Relaxed structures from a DFT study of the reaction Si-Si + NH3 → Si-NH2 + H-Si of one molecule with one Si-Si bond in amorphous SiOₓ with x = 1.75 (modelled as Si40O70)

They can include metastable forms, forms that only their symmetry keeps from distorting, and reference structures, such as a clean host or a free molecule. Many lattices were held, and may come from another functional. Learned potentials proposed many of the starting structures, and made any amorphous part.

A cell of the film with the gas or its products, at a minimum along the reaction's path (3 H, 1 N, 70 O and 40 Si atoms), relaxed in r2SCAN+rVV10:
114
Lattice="11.7108 -0.0934 -0.024 -0.0935 11.9076 -0.0671 -0.0239 -0.0672 11.7924" pbc="T T T"
H 10.572 7.815 -0.048
Si 10.601 4.759 0.054
Si 7.858 6.112 0.142
O 1.451 8.361 0.097
O 2.34 5.867 0.327
O 4.219 4.06 0.357
O 11.474 6.108 0.359
O 0.151 1.174 0.456
O 9.078 5.097 0.481
H 8.597 11.01 0.454
Si 5.823 3.961 0.552
O 6.476 5.435 0.621
Si 7.992 0.334 0.763
O 10.465 10.135 0.836
O 11.213 3.584 0.934
O 8.082 7.518 0.886
Si 6.054 10.089 0.905
O 6.382 11.702 1.016
Si 0.246 2.373 1.526
O 4.551 9.831 1.481
O 1.826 2.646 1.779
O 8.704 1.072 2.015
O 6 3.245 2.002
Si 7.554 8.614 1.957
Si 10.311 9.896 2.428
O 2.459 8.688 2.668
O 8.866 9.216 2.7
O 11.132 1.861 2.837
Si 3.668 9.764 2.825
O 11.506 8.93 2.935
O 6.648 7.832 3.05
Si 2.737 3.075 3.064
O 3.042 11.231 3.124
Si 9.842 0.94 3.184
O 10.3 11.317 3.204
Si 5.029 3.609 3.275
O 2.037 4.464 3.533
O 5.062 5.22 3.555
Si 1.153 8.436 3.616
O 0.965 6.854 3.957
O 4.657 9.322 4.042
O 2.573 1.817 4.1
Si 3.251 0.388 4.412
Si 5.801 8.201 4.383
O 9.152 1.447 4.563
O 5.62 2.959 4.645
Si 1.814 5.629 4.616
O 4.832 0.532 4.735
Si 4.822 6.153 4.876
O 1.478 9.244 4.963
O 3.217 6.266 5.13
O 6.875 8.85 5.421
Si 5.78 1.603 5.531
O 8.018 11.313 5.628
O 2.345 11.702 5.606
Si 8.077 1.043 5.726
O 1.102 4.85 5.844
Si 1.971 10.225 6.121
O 5.474 5.42 6.157
Si 7.157 10.147 6.338
O 5.71 10.776 6.702
O 3.285 9.579 6.836
O 5.148 1.773 7.044
O 8.559 1.7 7.16
O 0.743 10.356 7.152
Si 0.931 4.509 7.417
O 7.158 3.882 7.468
Si 6.261 5.22 7.529
O 11.084 4.055 7.638
O 0.806 7.714 7.608
Si 4.493 10.282 7.641
O 7.935 9.759 7.672
O 7.164 6.536 7.809
O 1.709 3.185 7.989
Si 0.311 9.175 8.154
Si 8.225 2.899 8.251
O 10.425 9.114 8.269
O 3.93 11.628 8.337
Si 1.522 6.497 8.427
Si 4.734 1.176 8.499
O 3.146 6.689 8.51
O 9.612 5.955 8.58
O 5.137 9.224 8.669
Si 9.987 4.37 8.774
O 5.214 5.041 8.751
Si 8.869 9.1 8.789
Si 8.3 6.864 8.932
O 3.694 2.141 9.248
Si 2.136 2.514 9.411
O 6.022 1.022 9.47
O 1.135 9.4 9.512
Si 4.194 5.991 9.568
O 1.266 1.217 9.868
O 0.982 6.536 9.962
H 10.755 7.69 10.087
O 8.8 10.037 10.134
Si 7.141 1.992 10.152
Si 4.897 8.82 10.21
O 10.597 4.227 10.286
O 7.756 6.286 10.348
O 4.987 7.208 10.316
O 11.035 11.167 10.37
O 2.06 3.645 10.583
O 3.46 9.352 10.652
N 10.517 8.265 10.878
Si 1.902 9.518 10.918
Si 0.667 0.225 11.019
Si 10.187 9.925 11.022
O 6.427 3.12 11.085
O 6.003 9.527 11.143
O 8.048 1.162 11.214
Si 3.124 4.731 11.191
O 1.646 11.016 11.492
Si 1.115 6.737 11.565

A cell of the film after the reaction (3 H, 1 N, 70 O and 40 Si atoms), relaxed in r2SCAN+rVV10:
114
Lattice="11.7108 -0.0934 -0.024 -0.0935 11.9076 -0.0671 -0.0239 -0.0672 11.7924" pbc="T T T"
O 9.024 4.88 0.145
Si 7.91 6.058 0.13
H 10.476 7.949 0.108
O 1.5 8.301 0.062
O 11.382 6.075 0.225
O 4.193 4.054 0.295
O 2.236 5.785 0.288
O 0.229 1.206 0.445
Si 5.793 4.02 0.515
O 6.45 5.492 0.502
O 11.188 3.572 0.935
Si 6.333 9.724 0.876
O 10.056 10.384 0.893
O 7.149 11.105 0.948
Si 7.663 0.747 0.958
O 8.384 7.152 1.212
H 6.492 1.464 1.425
Si 0.287 2.393 1.521
O 4.819 9.836 1.497
O 1.857 2.735 1.749
O 8.924 1.044 1.92
O 5.992 3.471 2.029
Si 7.718 8.327 2.111
Si 10.274 9.939 2.447
O 2.588 8.754 2.601
O 11.617 9.043 2.697
Si 3.834 9.792 2.774
O 11.243 1.837 2.863
O 8.961 9.077 2.854
Si 2.756 3.138 3.048
O 3.196 11.264 3.043
Si 9.927 0.941 3.189
O 6.75 7.672 3.229
Si 5.012 3.734 3.304
O 10.317 11.304 3.317
O 2.049 4.515 3.537
Si 1.22 8.522 3.473
O 4.993 5.326 3.64
O 1.008 6.937 3.825
O 2.62 1.833 4.032
O 4.762 9.338 4.034
Si 3.315 0.411 4.345
O 9.168 1.489 4.522
Si 5.843 8.192 4.473
O 5.623 3.036 4.644
Si 1.781 5.707 4.579
O 4.885 0.582 4.707
O 1.462 9.309 4.854
Si 4.759 6.218 4.986
O 3.148 6.332 5.201
Si 5.806 1.669 5.506
O 6.913 8.858 5.499
O 2.38 11.713 5.516
O 7.992 11.359 5.577
Si 8.091 1.089 5.686
O 0.997 4.93 5.768
Si 1.982 10.244 6.042
O 5.418 5.45 6.244
Si 7.174 10.201 6.347
O 5.72 10.795 6.728
O 3.296 9.591 6.76
O 5.178 1.793 7.022
O 8.564 1.708 7.141
O 0.772 10.367 7.102
Si 0.809 4.538 7.333
O 7.158 3.888 7.477
O 10.941 4.137 7.49
Si 6.251 5.216 7.584
O 0.797 7.745 7.558
Si 4.474 10.288 7.622
O 8 9.869 7.666
O 1.538 3.196 7.947
O 7.155 6.53 7.886
Si 0.349 9.208 8.138
Si 8.204 2.875 8.256
O 10.47 9.171 8.328
O 3.897 11.643 8.29
Si 1.466 6.485 8.352
O 3.101 6.566 8.382
Si 4.695 1.196 8.455
O 5.068 9.22 8.672
Si 9.969 4.333 8.763
O 5.22 4.993 8.81
O 9.558 5.921 8.774
Si 8.896 9.165 8.781
Si 8.295 6.934 8.979
O 3.608 2.179 9.107
Si 2.046 2.496 9.332
O 5.937 1.056 9.489
Si 4.094 5.916 9.517
O 1.206 9.411 9.481
O 1.245 1.159 9.801
O 0.966 6.558 9.896
O 8.746 10.065 10.145
Si 7.116 1.962 10.161
O 10.765 4.073 10.176
Si 4.857 8.765 10.208
O 4.798 7.159 10.282
H 10.693 7.828 10.254
O 10.986 11.213 10.403
O 7.737 6.648 10.468
O 1.993 3.568 10.558
O 3.5 9.432 10.736
Si 1.914 9.504 10.924
Si 0.661 0.224 11.007
O 6.44 3.104 11.117
Si 3.041 4.67 11.148
N 10.587 8.426 11.059
O 6.091 9.253 11.112
Si 10.082 10.041 11.088
O 8.011 1.078 11.203
Si 1.062 6.706 11.505
O 1.591 10.985 11.508
Si 10.592 4.593 11.715

A cell of the film with the gas or its products, at a minimum along the reaction's path (3 H, 1 N, 70 O and 40 Si atoms), relaxed in r2SCAN+rVV10:
114
Lattice="11.7108 -0.0934 -0.024 -0.0935 11.9076 -0.0671 -0.0239 -0.0672 11.7924" pbc="T T T"
Si 10.559 4.758 -0.033
O 1.159 8.482 0.013
Si 7.893 6.104 0.146
O 11.227 6.238 0.141
O 8.988 4.921 0.318
O 2.139 5.985 0.256
O 0.165 1.352 0.437
H 3.987 1.809 0.399
O 4.155 4.267 0.424
Si 5.771 4.089 0.531
Si 8.359 0.337 0.561
O 6.446 5.551 0.579
O 10.618 10.093 0.746
Si 6.303 9.971 0.896
O 6.846 11.513 0.881
O 11.258 3.752 0.988
O 8.301 7.366 1.049
H 3.413 0.463 1.124
H 5.02 0.79 1.167
N 4.094 1.216 1.221
Si 0.291 2.523 1.544
O 4.83 9.918 1.586
O 1.868 2.782 1.731
O 8.941 1.007 1.92
O 6.059 3.354 1.948
Si 7.773 8.538 2.028
Si 10.519 9.901 2.361
O 2.69 8.654 2.625
O 9.074 9.245 2.689
O 0.016 9.036 2.837
O 11.222 1.95 2.867
Si 3.871 9.752 2.869
Si 2.876 3.079 2.986
O 3.148 11.177 3.138
O 10.548 11.329 3.136
Si 9.999 0.922 3.161
O 6.888 7.891 3.217
Si 5.121 3.646 3.263
O 2.188 4.463 3.53
Si 1.341 8.434 3.535
O 5.182 5.253 3.588
O 1.094 6.862 3.864
O 2.652 1.815 4.005
O 4.82 9.328 4.119
Si 3.319 0.402 4.368
O 9.215 1.324 4.528
Si 5.958 8.215 4.508
O 5.745 2.941 4.596
Si 1.92 5.645 4.566
O 4.888 0.525 4.757
Si 4.904 6.178 4.901
O 1.608 9.257 4.885
O 3.296 6.32 5.11
Si 5.854 1.602 5.514
O 2.355 11.757 5.544
O 6.949 8.831 5.649
Si 8.142 0.996 5.725
O 1.143 4.908 5.785
O 8.101 11.272 5.778
Si 2.002 10.274 6.05
O 5.477 5.418 6.202
Si 7.221 10.154 6.542
O 3.308 9.663 6.807
O 5.77 10.806 6.838
O 5.223 1.818 7.029
O 0.744 10.403 7.046
O 8.586 1.724 7.139
Si 0.937 4.576 7.351
O 7.184 3.927 7.478
O 0.875 7.814 7.515
O 11.104 4.054 7.563
Si 6.269 5.248 7.57
Si 4.465 10.357 7.68
O 7.185 6.559 7.839
O 7.957 9.834 7.936
O 1.764 3.298 7.958
Si 0.354 9.246 8.094
Si 8.229 2.909 8.234
O 10.481 9.151 8.246
O 3.894 11.73 8.316
Si 1.502 6.566 8.35
Si 4.751 1.25 8.48
O 3.13 6.696 8.458
O 9.61 5.868 8.627
Si 10.034 4.295 8.745
O 5.222 5.089 8.795
O 4.969 9.3 8.773
Si 8.352 6.846 8.937
Si 9 9.037 8.875
O 3.726 2.243 9.221
Si 2.166 2.619 9.377
O 6.013 1.066 9.489
O 1.152 9.545 9.454
Si 4.142 6.022 9.56
O 1.284 1.323 9.808
O 0.901 6.672 9.852
Si 7.085 2.112 10.144
O 10.679 4.104 10.242
O 4.876 7.239 10.348
Si 4.794 8.846 10.302
O 7.773 6.453 10.393
O 9.025 9.656 10.381
O 10.875 11.501 10.352
O 2.057 3.697 10.592
O 3.384 9.383 10.87
Si 1.796 9.62 10.922
Si 0.619 0.407 10.972
O 6.275 3.217 11.03
O 8.059 1.384 11.213
Si 3.033 4.853 11.212
O 6.026 9.434 11.155
Si 9.783 10.745 11.318
O 1.534 11.138 11.445
Si 0.914 6.846 11.457

A cell of the film with the gas or its products, at a minimum along the reaction's path (3 H, 1 N, 70 O and 40 Si atoms), relaxed in r2SCAN+rVV10:
114
Lattice="11.7108 -0.0934 -0.024 -0.0935 11.9076 -0.0671 -0.0239 -0.0672 11.7924" pbc="T T T"
O 9.065 5.154 0.08
O 11.502 6.057 0.243
O 1.353 8.357 0.227
O 11.69 1.069 0.439
O 4.445 4.087 0.399
Si 6.081 4.123 0.435
O 6.506 5.676 0.407
O 2.45 5.88 0.37
Si 8.267 0.208 0.475
O 10.563 9.968 0.645
O 8.26 7.59 0.74
O 6.669 11.534 0.731
Si 6.037 10.025 0.775
O 10.985 3.573 0.869
Si 0.038 2.395 1.485
O 4.579 10.012 1.519
H 4.402 2.107 1.614
O 1.607 2.659 1.72
O 6.706 3.489 1.798
Si 7.602 8.601 1.823
O 8.798 0.815 1.887
Si 10.384 9.839 2.267
O 8.856 9.354 2.533
H 5.293 1.114 2.552
N 4.746 1.978 2.565
H 3.515 3.936 2.661
O 11.012 1.904 2.843
O 2.489 8.846 2.829
O 11.505 8.826 2.82
Si 3.76 9.861 2.917
Si 2.317 3.244 3.044
O 6.81 7.773 2.969
Si 9.867 0.798 3.114
Si 5.76 3.289 3.129
O 10.511 11.255 3.05
O 3.174 11.331 3.285
O 1.386 4.483 3.544
O 5.344 4.837 3.471
Si 1.127 8.571 3.691
O 4.82 9.233 3.987
O 2.465 2.038 4.132
O 1.011 7.023 4.168
Si 5.916 8.05 4.301
Si 3.184 0.62 4.465
O 9.121 1.192 4.49
O 6.279 2.755 4.574
Si 1.775 5.659 4.58
O 3.349 6.026 4.633
Si 4.96 5.895 4.656
O 4.701 0.716 5.012
O 1.172 9.528 4.987
O 6.927 8.654 5.449
Si 5.957 1.528 5.627
O 2.227 0.038 5.653
Si 8.167 0.783 5.745
O 8.196 11.058 5.69
O 1.392 4.975 5.984
O 5.443 5.251 6.066
Si 1.881 10.443 6.1
Si 7.213 9.963 6.362
O 3.306 9.769 6.517
O 5.796 10.704 6.597
O 8.676 1.555 7.114
O 5.399 1.901 7.144
O 7.302 3.842 7.343
Si 6.329 5.131 7.396
O 0.94 10.469 7.408
O 11.135 3.965 7.459
Si 0.969 4.542 7.472
Si 4.485 10.333 7.458
O 7.249 6.46 7.558
O 0.961 7.813 7.662
O 7.836 9.665 7.813
O 10.423 9.154 7.91
Si 8.294 2.794 8.143
O 1.768 3.273 8.113
Si 0.298 9.21 8.183
O 4.01 11.703 8.17
O 3.189 6.472 8.349
Si 1.553 6.511 8.448
Si 4.819 1.22 8.509
O 9.628 5.774 8.511
O 4.914 9.219 8.534
Si 10.076 4.213 8.655
O 5.354 5.024 8.689
Si 8.374 6.781 8.692
Si 9.005 8.954 8.667
O 3.734 2.131 9.256
Si 2.199 2.55 9.495
Si 4.243 5.903 9.476
O 6.034 1.021 9.57
O 0.598 9.318 9.754
O 1.265 1.291 9.92
O 1.197 6.633 10.013
Si 7.196 2.052 10.074
O 10.791 4.126 10.134
O 7.698 6.514 10.134
Si 4.657 8.817 10.072
O 4.854 7.224 10.205
O 9.046 9.546 10.184
O 10.8 11.451 10.286
O 3.167 9.292 10.46
O 2.204 3.611 10.73
O 6.569 3.312 10.89
Si 0.539 0.303 10.984
Si 1.651 9.495 10.961
O 5.745 9.518 11.029
O 8.15 1.306 11.147
Si 9.721 10.616 11.206
Si 3.276 4.729 11.259
O 1.461 11.035 11.446
Si 1.181 6.721 11.619
Si 10.586 4.684 11.658
Si 7.889 6.202 11.69

A cell of the film after the reaction (3 H, 1 N, 70 O and 40 Si atoms), relaxed in r2SCAN+rVV10:
114
Lattice="11.7108 -0.0934 -0.024 -0.0935 11.9076 -0.0671 -0.0239 -0.0672 11.7924" pbc="T T T"
Si 7.946 6.148 0.017
O 1.299 8.404 0.02
O 11.294 6.234 0.07
O 9.032 4.959 0.217
O 2.205 5.857 0.203
O 0.044 1.269 0.27
O 4.275 4.203 0.302
Si 8.264 0.195 0.423
Si 5.904 4.116 0.43
O 6.491 5.612 0.454
O 6.692 11.428 0.51
O 10.608 10.013 0.686
O 11.304 3.726 0.766
Si 6.258 9.892 0.815
O 8.343 7.424 0.904
Si 0.084 2.42 1.393
O 4.8 9.883 1.526
H 3.743 3.262 1.758
O 8.622 0.674 1.933
O 1.595 2.506 1.903
O 6.294 3.444 1.867
Si 7.797 8.532 1.954
Si 10.527 9.87 2.309
H 4.147 1.853 2.43
O 10.778 1.968 2.562
O 2.702 8.644 2.609
N 3.926 2.825 2.67
O 9.094 9.197 2.663
O 0.046 9.059 2.832
Si 3.892 9.729 2.841
Si 9.793 0.81 3.053
O 6.916 7.807 3.104
O 10.532 11.316 3.05
Si 5.397 3.614 3.228
O 3.196 11.162 3.159
Si 2.075 2.917 3.435
O 2.406 4.556 3.468
O 5.183 5.183 3.528
Si 1.359 8.427 3.521
O 1.089 6.858 3.835
H 0.771 3.017 4.135
O 4.881 9.273 4.058
O 2.574 1.627 4.35
Si 6.022 8.148 4.417
Si 3.414 0.288 4.476
O 9.154 1.26 4.469
Si 1.994 5.687 4.517
O 5.012 0.547 4.606
O 5.951 2.923 4.57
Si 4.934 6.145 4.833
O 1.671 9.199 4.894
O 3.35 6.432 5.023
Si 5.936 1.558 5.484
O 7.047 8.739 5.543
Si 8.165 0.917 5.712
O 8.114 11.196 5.719
O 2.732 11.507 5.729
O 1.289 4.916 5.758
O 5.449 5.313 6.113
Si 2.124 10.087 6.134
Si 7.229 10.066 6.452
O 5.736 10.647 6.687
O 5.219 1.71 6.963
O 3.329 9.382 6.972
O 8.656 1.637 7.108
O 0.828 10.339 7.056
Si 0.952 4.52 7.288
O 7.196 3.825 7.367
O 11.11 3.982 7.394
Si 6.265 5.137 7.469
O 0.843 7.75 7.48
O 7.15 6.47 7.723
Si 4.54 10.191 7.676
O 1.762 3.259 7.945
O 7.921 9.813 7.88
O 10.446 9.142 8.099
Si 0.327 9.185 8.06
Si 8.275 2.858 8.153
Si 1.493 6.495 8.286
O 3.132 6.533 8.28
O 4.016 11.574 8.33
Si 4.784 1.14 8.432
O 9.619 5.852 8.388
Si 10.051 4.289 8.576
O 5.229 4.946 8.697
O 5.18 9.181 8.745
Si 8.355 6.8 8.764
Si 8.986 8.985 8.765
O 3.709 2.104 9.129
Si 2.163 2.502 9.324
O 6.063 1.061 9.431
Si 4.101 5.86 9.414
O 1.037 9.424 9.472
O 1.246 1.212 9.693
O 1.022 6.63 9.825
Si 7.165 2.081 10.072
O 10.698 4.184 10.077
O 7.841 6.418 10.246
O 4.773 7.077 10.243
Si 4.81 8.681 10.227
O 10.856 11.357 10.246
O 9.029 9.519 10.301
O 2.097 3.513 10.605
O 3.407 9.344 10.674
Si 0.584 0.298 10.862
O 6.425 3.238 10.948
Si 1.821 9.554 10.866
O 8.132 1.337 11.141
Si 3.066 4.721 11.126
O 6.024 9.094 11.184
Si 9.767 10.629 11.236
Si 1.017 6.782 11.429
O 1.532 11.073 11.368
Si 10.567 4.716 11.615

A cell of the film with the gas or its products, at a minimum along the reaction's path (3 H, 1 N, 70 O and 40 Si atoms), relaxed in r2SCAN+rVV10:
114
Lattice="11.6519 -0.2501 0.1872 -0.25 11.7529 0.1363 0.1864 0.1357 11.909" pbc="T T T"
O 5.34 3.022 0.274
O 11.465 2.784 0.593
Si 6.358 8.544 0.781
O 2.206 7.126 1.017
O 7.83 3.711 1.095
Si 11.214 4.275 1.213
O 7.887 8.437 1.309
Si 2.732 1.589 1.623
Si 9.032 4.494 1.882
O 1.252 0.977 1.981
O 8.731 6.074 2.047
O 5.414 8.332 2.099
O 2.883 3.076 2.267
Si 8.707 7.64 2.438
O 4.131 10.53 2.406
O 0.299 4.738 2.457
Si 2.176 7.896 2.459
O 10.171 8.305 2.484
O 1.064 9.085 2.523
Si 4.211 0.27 2.863
Si 4.169 8.988 2.92
O 5.651 0.995 3.13
Si 0.216 0.685 3.211
O 9.169 3.795 3.346
O 10.712 1.573 3.43
Si 11.263 9.093 3.376
O 10.995 10.695 3.395
O 1.746 6.755 3.539
Si 2.969 3.765 3.734
Si 1.216 5.222 3.694
O 8.165 1.431 3.82
O 4.395 4.537 3.84
O 8.013 7.796 3.892
Si 9.454 2.376 4.058
O 3.499 0.092 4.333
Si 6.63 1.478 4.319
O 6.71 5.564 4.453
O 4.376 8.979 4.539
O 0.992 0.802 4.638
O 6.299 2.982 4.822
O 11.221 8.417 4.843
O 2.929 2.601 4.879
Si 5.629 4.439 4.879
Si 7.016 7.091 4.958
O 0.304 5.206 5.061
Si 2.507 1.044 5.194
O 6.519 0.492 5.593
O 9.667 2.78 5.62
Si 5.228 8.286 5.742
H 9.956 5.373 5.823
O 2.544 5.503 6.236
O 5.074 4.748 6.382
O 7.734 7.01 6.393
Si 11.102 8.202 6.447
Si 0.966 5.718 6.468
O 4.315 7.287 6.645
O 0.507 7.25 6.73
H 8.734 5.033 6.843
N 9.618 5.534 6.774
O 5.757 9.358 6.837
O 8.79 0.831 7.03
Si 3.955 5.758 6.982
O 11.518 9.67 7.046
Si 7.223 0.379 7.06
Si 9.598 2.213 7.134
Si 9.004 7.594 7.274
H 10.257 5.065 7.415
Si 2.544 0.909 7.51
O 8.363 9.167 7.522
O 11.11 2.067 7.686
O 0.549 4.708 7.685
O 2.088 2.467 7.791
Si 6.96 9.915 7.786
O 6.417 1.423 8.04
O 3.955 0.562 8.234
Si 0.681 3.154 8.175
O 8.782 3.173 8.173
Si -0.026 10.615 8.309
O 1.192 11.665 8.285
O 3.737 5.488 8.547
Si 5.196 1.19 9.078
O 10.293 11.124 9.059
O 0.234 9.403 9.352
O 6.598 9.797 9.39
Si 8.905 6.844 9.468
O 9.329 5.274 9.591
Si 8.765 3.773 9.682
O 4.635 2.527 9.772
O 0.576 3.059 9.78
O 7.376 6.993 10.001
Si 3.582 5.893 10.098
O 5.782 0.231 10.251
O 7.314 3.757 10.392
O 2.199 6.697 10.354
O 4.785 6.901 10.471
O 9.914 7.595 10.488
Si 6.692 10.873 10.608
Si 9.802 11.308 10.608
O 8.192 11.54 10.637
O 9.722 2.948 10.664
Si 11.023 8.7 10.836
O 3.579 4.543 11.007
Si 11.152 2.341 11.079
O 10.902 0.754 11.152
Si 4.197 3.059 11.234
Si 6.244 6.976 11.165
O 10.239 9.984 11.437
Si 1.36 7.002 11.703
O 0.453 8.33 11.651
O 3.161 2.01 11.936
Si 6.835 4.077 11.924
O 0.378 5.742 11.916
O 6.376 10.148 12.013
O 6.42 5.626 12.053

A cell of the film with the gas or its products, at a minimum along the reaction's path (3 H, 1 N, 70 O and 40 Si atoms), relaxed in r2SCAN+rVV10:
114
Lattice="11.6519 -0.2501 0.1872 -0.25 11.7529 0.1363 0.1864 0.1357 11.909" pbc="T T T"
O 0.119 5.72 0.108
O 6.274 5.54 0.179
O 5.354 3.076 0.298
O -0.002 3.105 0.437
Si 6.409 8.555 0.758
O 2.206 7.181 1.006
O 7.801 3.708 1.208
Si 11.241 4.299 1.281
O 7.937 8.37 1.288
Si 2.743 1.537 1.611
O 1.295 0.812 1.821
Si 9.052 4.426 1.977
O 5.467 8.329 2.07
O 8.735 6.005 2.188
O 2.79 3.007 2.322
O 0.305 4.777 2.535
Si 8.723 7.592 2.461
Si 2.233 7.891 2.475
O 10.211 8.212 2.496
O 4.226 10.512 2.52
O 1.108 9.061 2.556
Si 4.207 0.265 2.904
Si 0.224 0.615 3.034
O 10.659 1.404 2.988
Si 4.251 8.948 2.952
O 5.595 1.091 3.131
O 9.199 3.657 3.408
Si 11.29 9.034 3.373
O 11.007 10.62 3.362
O 1.828 6.746 3.558
O 8.146 1.322 3.765
Si 2.964 3.739 3.761
O 4.417 4.488 3.825
Si 1.235 5.243 3.763
Si 9.546 2.138 3.912
O 8.002 7.836 3.894
Si 6.635 1.507 4.291
O 3.464 0.083 4.359
O 0.975 0.887 4.458
O 6.701 5.611 4.586
O 4.517 8.805 4.556
O 6.427 3.046 4.797
O 2.951 2.602 4.929
Si 5.626 4.436 4.9
O 11.238 8.401 4.862
O 0.302 5.31 5.129
Si 7.183 7.093 5.078
Si 2.437 1.057 5.166
O 10.148 2.235 5.375
O 6.393 0.569 5.583
H 8.493 4.267 5.819
H 10.095 4.545 5.847
Si 5.352 8.277 5.848
O 2.557 5.658 6.266
O 8.209 6.852 6.333
N 9.312 4.226 6.436
O 5.015 4.671 6.396
Si 0.975 5.821 6.536
Si 11.158 8.308 6.471
O 4.503 7.239 6.763
O 0.503 7.35 6.806
O -0.1 10.059 6.814
O 8.649 1.134 6.862
O 5.686 9.479 6.88
Si 7.16 0.586 7.027
Si 9.654 2.432 6.997
Si 3.976 5.744 7.034
H 9.15 4.891 7.195
Si 9.024 7.9 7.316
O 8.272 9.355 7.307
Si 2.495 0.986 7.506
O 11.169 2.217 7.604
O 2.119 2.562 7.772
O 0.588 4.828 7.753
Si 6.901 10.116 7.754
O 6.32 1.568 8.023
O 3.904 0.617 8.23
Si 0.703 3.246 8.164
Si -0.066 10.727 8.291
O 1.145 11.775 8.347
O 8.929 2.882 8.495
O 3.724 5.465 8.593
O 10.233 11.224 9.018
Si 5.141 1.25 9.074
O 9.222 5.356 9.265
O 0.127 9.452 9.276
Si 8.861 6.933 9.434
O 6.688 9.874 9.363
Si 8.851 3.836 9.75
O 4.622 2.583 9.798
O 0.625 3.103 9.769
O 7.332 7.021 9.964
Si 3.549 5.896 10.14
O 5.748 0.245 10.21
O 2.158 6.694 10.376
O 7.409 3.822 10.488
O 4.757 6.904 10.507
O 9.872 7.626 10.502
Si 6.698 10.939 10.601
Si 9.771 11.443 10.577
O 8.164 11.656 10.644
Si 10.978 8.771 10.809
O 9.906 3.422 10.902
O 10.793 0.946 11.1
Si 11.217 2.505 11.117
O 3.552 4.567 11.073
Si 6.233 6.993 11.166
Si 4.21 3.096 11.269
O 10.231 10.096 11.383
O 0.448 8.415 11.594
Si 1.325 7.065 11.719
O 3.214 2.006 11.949
Si 6.865 4.116 11.989
O 6.434 10.168 11.996

A cell of the film after the reaction (3 H, 1 N, 70 O and 40 Si atoms), relaxed in r2SCAN+rVV10:
114
Lattice="11.6519 -0.2501 0.1872 -0.25 11.7529 0.1363 0.1864 0.1357 11.909" pbc="T T T"
O 5.276 2.947 0.345
O 11.321 2.715 0.503
Si 6.348 8.452 0.636
O 2.258 7.011 1.013
O 7.823 3.636 1.086
Si 11.188 4.237 1.097
O 7.839 8.426 1.266
Si 2.714 1.556 1.621
Si 9.021 4.495 1.814
O 5.319 8.248 1.882
O 1.216 1.011 1.981
O 8.675 6.069 1.975
O 2.938 3.038 2.251
O 0.295 4.654 2.34
Si 8.664 7.633 2.4
Si 2.143 7.843 2.42
O 10.132 8.3 2.413
O 1.045 9.052 2.398
O 4.139 10.466 2.415
Si 4.214 0.221 2.832
Si 4.166 8.893 2.837
O 5.662 0.962 3.012
Si 0.203 0.681 3.216
O 9.212 3.823 3.279
Si 11.254 9.093 3.267
O 10.987 10.697 3.316
O 10.721 1.583 3.515
O 1.625 6.727 3.489
Si 1.147 5.169 3.61
O 8.17 1.471 3.734
Si 2.948 3.769 3.699
O 4.334 4.618 3.806
O 7.986 7.801 3.857
Si 9.442 2.427 4.042
Si 6.621 1.531 4.178
O 3.549 0.099 4.329
O 4.464 8.775 4.429
O 6.666 5.634 4.507
O 1.019 0.732 4.623
O 6.276 3.047 4.602
O 11.258 8.44 4.74
Si 5.592 4.476 4.818
O 2.907 2.605 4.853
O 0.229 5.116 4.974
Si 7.133 7.105 5.055
Si 2.524 1.037 5.176
O 6.475 0.624 5.502
O 9.547 2.882 5.604
Si 5.245 8.242 5.755
O 2.482 5.488 6.156
O 5.005 4.638 6.332
Si 11.138 8.25 6.334
Si 0.89 5.657 6.359
O 8.071 6.883 6.359
O 0.418 7.193 6.617
O 4.344 7.187 6.61
O 8.092 9.357 6.807
O 5.481 9.451 6.817
O 0.054 9.907 6.772
Si 3.9 5.672 6.914
Si 7.129 0.528 6.982
O 8.701 0.951 7.065
Si 9.548 2.314 7.112
Si 9.015 7.975 7.221
Si 2.539 0.902 7.499
Si 6.82 10.037 7.542
O 11.073 2.051 7.579
O 0.486 4.692 7.618
H 9.231 5.449 7.638
O 2.036 2.444 7.799
O 6.343 1.593 7.95
Si 0.613 3.138 8.118
H 10.625 6.162 8.141
N 9.607 6.256 8.138
O 3.963 0.566 8.197
O 8.861 3.347 8.205
Si 0.057 10.536 8.256
O 1.239 11.623 8.312
O 3.658 5.362 8.47
H 9.052 8.459 8.64
Si 5.202 1.2 9.029
O 10.34 11.004 8.978
O 6.773 9.761 9.168
O 0.27 9.27 9.257
O 0.416 3.052 9.717
O 4.608 2.459 9.817
Si 8.724 3.478 9.827
Si 9.114 6.375 9.804
O 7.563 6.788 9.943
Si 3.638 5.812 10.013
O 5.899 0.17 10.073
O 4.931 6.758 10.246
O 2.312 6.684 10.321
O 7.223 3.446 10.417
O 9.348 4.878 10.37
Si 6.782 10.785 10.439
Si 9.882 11.163 10.543
O 9.573 2.35 10.566
O 10.144 7.314 10.564
O 8.281 11.422 10.602
Si 11.133 8.565 10.786
Si 11.112 2.13 11.024
O 3.604 4.511 10.989
Si 6.337 6.835 11.04
O 11.108 0.516 11.113
Si 4.162 3.011 11.26
O 10.246 9.792 11.333
O 0.606 8.297 11.609
Si 1.452 6.926 11.667
O 0.45 5.667 11.815
O 6.355 10.012 11.789
O 3.091 1.982 11.928
Si 6.802 3.93 11.931
O 6.441 5.497 11.946
